We ran DFT (PBEsol) on ZnGa2SnN4 in Pm, No. 6 and found that its bulk modulus B0 is 164 GPa.
When Ta2WGe2 in P4/mbm is calculated with PET-OMat-S (machine-learned potential), the bulk modulus B0 is 192 GPa.
We ran DFT (r2SCAN) on Mn5P3 in I4/mcm, No. 140 and found that its bulk modulus B0 is 137 GPa.
When AgCu2HfSe4 in I-42m is calculated with SevenNet-l3i5 (machine-learned potential), the bulk modulus B0 is 55 GPa.
We ran DFT (r2SCAN) on LiMgAg2Au3 in C2 and found that its bulk modulus B0 is 84 GPa.
When IrPtNi2Al4 in I4mm, No. 107 is calculated with MACE-MPA-0 (machine-learned potential), the bulk modulus B0 is 189 GPa.
We ran DFT (PBEsol) on Al4GaSb5 in I-4 and found that its bulk modulus B0 is 53 GPa.
We ran MACE-MPA-0 (machine-learned potential) on Hg2SnGeP4 in I-4, No. 82 and found that its bulk modulus B0 is 66 GPa.
We ran SevenNet-l3i5 (machine-learned potential) on MgBe2Zn2S5 in R3m, No. 160 and found that its bulk modulus B0 is 77 GPa.
When InAl3STe5 in Cm, No. 8 is calculated with r²SCAN+rVV10, the bulk modulus B0 is 23 GPa.
We ran DFT (r2SCAN) on cubic BaTiO3 in Pm-3m and found that its bulk modulus B0 is 181 GPa. In the lab, it shows a bulk modulus of 200 GPa (cubic perovskite).
When O1-nickel(IV) oxide is calculated with r²SCAN+D3(BJ), the bulk modulus B0 is 82 GPa.
We ran PET-OMat-S (machine-learned potential) on RhAl5 in P4/mmm, No. 123 and found that its bulk modulus B0 is 93 GPa.
We ran hybrid DFT (HSE06) on Ni3AgSn2Sb in Cm, No. 8 and found that its bulk modulus B0 is 105 GPa.
When RbHgTlCl6 in P312, No. 149 is calculated with BLYP, the bulk modulus B0 is 13 GPa.
When Hf2ZrFe4Ge4 in Immm is calculated with MACE-MPA-0 (machine-learned potential), the bulk modulus B0 is 159 GPa.
We ran DFT (PBEsol) on Cs2BiF6 in Fm-3m, No. 225 and found that its bulk modulus B0 is 13 GPa.
When Re4Fe7RhSi4 in P-43m, No. 215 is calculated with DFT (r2SCAN), the bulk modulus B0 is 267 GPa.
We ran DFT (PBEsol) on In3Y4Fe2 in P2/m, No. 10 and found that its bulk modulus B0 is 67 GPa.
When MgTiBr6 in R-3, No. 148 is calculated with SevenNet-l3i5 (machine-learned potential), the bulk modulus B0 is 20 GPa.
We ran DFT (PBEsol) on MgBeZn2Se4 in I-42m and found that its bulk modulus B0 is 63 GPa.
We ran SevenNet-0 (machine-learned potential) on Al4B2As5Sb in P3m1, No. 156 (at the lattice parameters of Ga4B2As5Sb) and found that its bulk modulus B0 is 70 GPa.
We ran DFT (r2SCAN) on FeNi3S4 in P-43m, No. 215 (remark: doubtful) and found that its bulk modulus B0 is 56 GPa.
We ran DFT (PBEsol) on titanium monophosphide (TiP) in Fm-3m, No. 225 (at the lattice parameters of ScP) and found that its bulk modulus B0 is 62 GPa.
When Ca2RuTaO6 in C2/m, No. 12 is calculated with MACE-MPA-0 (machine-learned potential), the bulk modulus B0 is 170 GPa.
When AgPSe2 in R-3m, No. 166 is calculated with MACE-MPA-0 (machine-learned potential), the bulk modulus B0 is 60 GPa.
When NaCaInF6 in P3, No. 143 is calculated with PET-MAD-S 1.6 (machine-learned potential), the bulk modulus B0 is 95 GPa.
We ran PET-OMat-S (machine-learned potential) on Mn2Au4Cu3 in C2/m, No. 12 and found that its bulk modulus B0 is 126 GPa.
We ran DFT (PBEsol) on SrFeSb2O6 in R3, No. 146 (at the lattice parameters of CaFeSb2O6) and found that its bulk modulus B0 is 76 GPa.
We ran r²SCAN+D3(BJ) on 1T-titanium(IV) sulfide in P-3m1, No. 164 and found that its bulk modulus B0 is 44 GPa. Experimentally, TiS2 (P-3m1) has a bulk modulus of 45.9 GPa.
We ran MACE-MPA-0 (machine-learned potential) on ZrSn3S7Se in R3m, No. 160 and found that its bulk modulus B0 is 35 GPa.
We ran DFT (PBEsol) on Cs3Cu2I in P4/mmm, No. 123 and found that its bulk modulus B0 is 11 GPa.